A Zn atom (bonded to 4 O; to 5 O without the defect; 2.46 Å from the defect) at an O vacancy holding two H (charge +2; as one H on metal and a hydroxyl; the missing O was bonded to 1 In, 1 Ga and 1 Zn; nearest metals Ga at 1.8 Å, In at 2.4 Å, Zn at 2.5 Å, Zn at 3.0 Å and Ga at 3.6 Å) in amorphous InGaZnO4 was studied in LAK on r2SCAN geometries (remark: such values missed their lab check; a learned potential made the glass), where its zinc-67 quadrupolar coupling C_Q equals 17.1 MHz.